First-principles data

interstitial O near the interface of amorphous HfO2 on amorphous In2O3 (0.3 Å into the amorphous HfO2 from interface 2, bonded to 1 Hf + 2 O at charge +2, bonded to 3 Hf at charge -2) was studied in HSE06 hybrid DFT (remark: one site in one model; the glass itself may hold the carrier; this method missed its lab check; includes rebonding), where its 1D configuration coordinate offset ΔQ, charge states +2/0 equals 16.6 amu^½ Å.
Within HSE06 hybrid DFT, Hᵢ-V_{Ga} in zincblende GaAs (F-43m) (net spin 1 μB at charge -1 and 0 μB at charge -2) is found to have a mass-weighted lattice relaxation ΔQ between the -1 and -2 charge states of 2.46 amu^½ Å and a maximum atomic displacement between charge states -1 and -2 of 0.10 angstrom.
Within HSE06 hybrid DFT, oxygen interstitial near the interface between monoclinic HfO₂(001) and amorphous SiO₂ (2.2 Å into the monoclinic HfO2 from interface 1, bonded to 2 Hf + 1 O at charge +2, bonded to 2 Hf + 1 Si at charge -2) (remark: one site in one model; a metastable level; the defect moves or rebonds away from this site; not converged with the cell's size; its depth differs with its charge; this method missed its lab check; includes rebonding) is found to have a 1D configuration coordinate offset ΔQ, charge states 0/-1 of 23.8 amu^½ Å.
Pd on Ti's site in rutile TiO2 (P42/mnm) (net spin 1 μB at charge +1 and 0 μB at charge 0) was studied in HISS (remark: the same atoms are lower as another defect; depends on the cell's size), where its mass-weighted lattice relaxation ΔQ between the +1 and 0 charge states equals 2.82 amu^½ Å and its maximum atomic displacement between charge states +1 and 0 equals 0.21 angstrom.
Bi on Si's site next to Sb on Si's site in diamond cubic Si (Fd-3m) (net spin 0 μB at charge +2 and 1 μB at charge +1) was studied in r2SCAN meta-GGA (remark: the pair isn't bound at some charges; depends on the cell's size), where its mass-weighted lattice relaxation ΔQ between the +2 and +1 charge states equals 0.85 amu^½ Å and its maximum atomic displacement between charge states +2 and +1 equals 0.06 angstrom.
Within DD-r2SCAN, the point defect Cu_{Ti} in tetragonal SrTiO₃ (net spin 2 μB at charge -1 and 1 μB at charge -2) (remark: depends on the cell's size; may include a distortion of the host itself) is found to have a mass-weighted lattice relaxation ΔQ between the -1 and -2 charge states of 2.49 amu^½ Å and a maximum atomic displacement between charge states -1 and -2 of 0.15 angstrom.
Within DD-r2SCAN, V_{C}-N_{C} in 4H-SiC (on the hexagonal site of C and the quasi-cubic site of C, net spin 0 μB at charge +1 and 1 μB at charge 0, in a metastable form at charge +1) is found to have a mass-weighted lattice relaxation ΔQ between the +1 and 0 charge states of 1.64 amu^½ Å and a maximum atomic displacement between charge states +1 and 0 of 0.22 angstrom.
Within HSE06 hybrid DFT, the point defect Cl_{O} in cuprite (Cu₂O) (net spin 1 μB at charge 0 and 0 μB at charge -1, in a metastable form at charge 0) (remark: it has rearranged away from the named sites; one charge is never the lowest (negative U)) is found to have a mass-weighted lattice relaxation ΔQ between the 0 and -1 charge states of 9.21 amu^½ Å and a maximum atomic displacement between charge states 0 and -1 of 0.66 angstrom.
Within HISS, V_{Ge}-P_{Si} in zincblende Si₀.₅Ge₀.₅ (an ordered alloy, net spin 0 μB at charge -1 and 1 μB at charge -2) (remark: the same atoms are lower as another defect) is found to have a mass-weighted lattice relaxation ΔQ between the -1 and -2 charge states of 3.72 amu^½ Å and a maximum atomic displacement between charge states -1 and -2 of 0.40 angstrom.
The point defect C_{Al} in wurtzite AlN (P6₃mc) (net spin 0 μB at charge -1 and 1 μB at charge -2, in a metastable form at charge -1) was studied in r2SCAN meta-GGA (remark: it has rearranged away from the named sites; one charge is never the lowest (negative U)), where its mass-weighted lattice relaxation ΔQ between the -1 and -2 charge states equals 4.64 amu^½ Å and its maximum atomic displacement between charge states -1 and -2 equals 0.90 angstrom.
Within HSE06 hybrid DFT, the O interstitial near the amorphous Al₂O₃/bixbyite In₂O₃(001) interface (0.0 Å into the amorphous Al2O3 from interface 2, bonded to 2 Al + 1 O at charge +2, bonded to 4 In at charge -2) (remark: one site in one model; a metastable level; not converged with the cell's size; this method missed its lab check; includes rebonding) is found to have a 1D configuration coordinate offset ΔQ, charge states +2/+1 of 5.0 amu^½ Å.
Within r2SCAN meta-GGA, V_{Si}-P_{Si} in low quartz (SiO₂) (net spin 1 μB at charge -2 and 0 μB at charge -3, in a metastable form at charge -3) (remark: one charge is never the lowest (negative U); an unsure charge correction) is found to have a mass-weighted lattice relaxation ΔQ between the -2 and -3 charge states of 6.29 amu^½ Å and a maximum atomic displacement between charge states -2 and -3 of 1.00 angstrom.
Si_{N}-Al_{Si} in beta-Si₃N₄ (on the N site with 3 Si neighbours at a mean 1.73 Å, net spin 1 μB at charge +1 and 0 μB at charge 0) was studied in HISS (remark: one charge is never the lowest (negative U); the pair isn't bound at some charges), where its mass-weighted lattice relaxation ΔQ between the +1 and 0 charge states equals 1.77 amu^½ Å and its maximum atomic displacement between charge states +1 and 0 equals 0.25 angstrom.
Within r2SCAN meta-GGA, the point defect Sc_{La} in hexagonal La₂O₃ (P-3m1) (net spin 0 μB at charge 0 and 1 μB at charge -1) is found to have a mass-weighted lattice relaxation ΔQ between the 0 and -1 charge states of 2.46 amu^½ Å and a maximum atomic displacement between charge states 0 and -1 of 0.11 angstrom.
As on Ge's site next to a vacancy of Ge in diamond-cubic Ge (Fd-3m) (net spin 0 μB at charge -1 and 1 μB at charge -2) was studied in HISS (remark: the spin is unsure), where its mass-weighted lattice relaxation ΔQ between the -1 and -2 charge states equals 2.94 amu^½ Å and its maximum atomic displacement between charge states -1 and -2 equals 0.14 angstrom.
Within HSE06 hybrid DFT, interstitial C in monoclinic ZrO2 (P21/c) (net spin 1 μB at charge -3 and 0 μB at charge -4, in a metastable form at charge -4) (remark: one charge is never the lowest (negative U); the same atoms are lower as another defect) is found to have a mass-weighted lattice relaxation ΔQ between the -3 and -4 charge states of 5.89 amu^½ Å and a maximum atomic displacement between charge states -3 and -4 of 0.47 angstrom.